Compound; System; Theory; Remark; Result
β-Si₃N₄(0001) (NH₂: 6.0/nm², NH: 6.0/nm²); "reaction N-H* + N-Ta(NH2)4* → (N)2Ta(NH2)3* + NH3 (condensation; following N-H* + TaCl5 → N-TaCl4* + HCl and then N-TaCl4* + NH3 → N-TaCl3(NH2)* + HCl and then N-TaCl3(NH2)* + NH3 → N-TaCl2(NH2)2* + HCl and then N-TaCl2(NH2)2* + NH3 → N-TaCl(NH2)3* + HCl and then N-TaCl(NH2)3* + NH3 → N-Ta(NH2)4* + HCl; the grafted Ta is bonded to one NH of the surface), computational cell spanning 1.50 nm^2"; rev-vdW-DF2//r2SCAN+rVV10; "not checked against measurements; may be largely strain"; "reaction energy ΔE with the products at infinite separation 0.70 eV; E_adsorbed products − E_reactants, before desorption 0.53 eV; desorption energy E_des of the gaseous product 0.18 eV"
amorphous GeO2; reaction Ge-O + CH3OH → Ge-OCH3 + H-O of one molecule with one Ge-O bond, at one 1.77 Å bond picked for a low product, with the attacked Ge bonded to 4 O, and the leaving O to 2 Ge at an angle of 111° to the bond; r2SCAN+rVV10; "this method missed its lab check on reaction energies; a learned potential made the glass; other bonds change too; the attacked bond doesn't fully break"; reaction energy relative to the gas-phase molecule and the pristine glass (negative = exothermic) -0.91 eV
cyclo[CCHCH(O)CHCH](ads) + O(ads) → cyclo[CCCHCH(O)CH](ads) + OH(ads) on Rh(100); -; rev-vdW-DF2; not checked against measurements; energy of reaction with all species adsorbed separately 0.09 eV
SiH₃Cl(a) → SiH₃(a) + Cl(a) on Si-terminated TaSi₂(10-12) predosed to a coverage of 6.5 I atoms/nm²; periodic surface cell of 1.53 square nanometres; rev-vdW-DF2; "not checked against measurements; the surface itself rearranges; an adsorbed state may be short-lived; the layer rearranges into a higher form than its reference, and a lower one may exist; the search may have missed a lower arrangement of the layer"; energy of reaction with all species adsorbed separately 1.01 eV
reaction Al(CH3CH(CH2)CH3)(hfac)* → Al(CH3CH(CH2)CH3)* + hfac* on Al/Cu-terminated η2-CuAl(001) (axes b < c < a); hfac: hexafluoroacetylacetonate; RPBE//rev-vdW-DF2; this method puts whole depositions too far uphill; energy of reaction with all species adsorbed separately 0.83 eV
*CH₃CCH₃ → *CH₃CCH₂ + *H on Ni₂Al₃(10-11) (Al-terminated); -; RPBE//rev-vdW-DF2; not checked against measurements; energy of reaction with all species adsorbed separately 0.32 eV
otherwise H-terminated Si(001)-(2×1); "reaction GeCl3* + H* → GeCl2* + HCl(g) (elimination from an adsorbed fragment; the group's Cl leaves with the other site's H) at the two atoms of one dimer (Si-GeCl3 and Si-H), computational cell spanning 2.36 nm^2"; HSE06-D3(BJ)//r2SCAN+rVV10 with a ωB97M-V cluster correction; "not checked against measurements; the path's product lies well above the lowest"; "reaction energy ΔE with the products at infinite separation 3.16 eV; E_adsorbed products − E_reactants, before desorption 2.90 eV; desorption energy E_des of the gaseous product 0.26 eV"
reaction CO2* → CO* + O* on Ni-terminated δ-Ni2Si(100) (axes b < a < c) precovered with 5.7 CO per nm²; periodic surface cell of 1.05 square nanometres; rev-vdW-DF2; not checked against measurements; energy of reaction with all species adsorbed separately -0.67 eV
reaction Ru(acac)2(CO)2* → Ru(CH3C(O)CHC(CH2)O)(acac)(CO)2* + H* on Ru(10-11); acac: acetylacetonate; optB88-vdW//rev-vdW-DF2; this method puts whole depositions too far uphill; energy of reaction with all species adsorbed separately -0.88 eV
α-cristobalite SiO₂(101) surface with 4.9 single silanols/nm²; etch step (*CH2)SiF(CH3)2 + HF(g) + NH3(g) → *CH3 + NH3(g) + SiF2(CH3)2(g) (HF breaking the last Si-C back bond, with NH3 as the proton's relay), lateral cell size: 1.63 nm²; rev-vdW-DF2//r2SCAN+rVV10; not checked against measurements; "energy of the separated products relative to the separated reactants -1.10 eV; energy of the adsorbed products relative to the separated reactants -2.13 eV; energy to remove the two co-adsorbed product molecules to the gas phase 1.03 eV"
non-crystalline ZnSnO₃; reaction Zn-O + HCl → Zn-Cl + H-O of one molecule with one Zn-O bond, at one 2 Å bond picked for a low transition state and for a low product, with the attacked Zn bonded to 4 O, and the leaving O to 1 Zn and 2 Sn at angles of 102° and 117° to the bond; PBE0-D3(BJ) on r2SCAN+rVV10 geometries; "the same calculation in r2SCAN+rVV10 missed its lab check on reaction energies; a learned potential made the glass; other bonds change too; the search is unsure in glasses with a metal; the molecule falls apart with no barrier; includes a lasting rearrangement of the glass"; reaction energy relative to the gas-phase molecule and the pristine glass (negative = exothermic) -0.80 eV
SiOCN (amorphous, 11 at% H, model formula Si₄₀O₄₀N₁₈C₁₀H₁₄); reaction Si-C + HBr → Si-Br + H-C of one molecule with one Si-C bond, for cleavage of one typical 1.86 Å bond between the Si under attack (bound to 2 O, 1 N, 1 C) and the departing C (bound to 2 H, 2 Si, at 109°, 110° and 112° to that bond); r2SCAN on r2SCAN+rVV10 geometries; "the same calculation in r2SCAN+rVV10 missed its lab check on reaction energies; the glass is a bond-switching model"; reaction energy relative to the gas-phase molecule and the pristine glass (negative = exothermic) 0.31 eV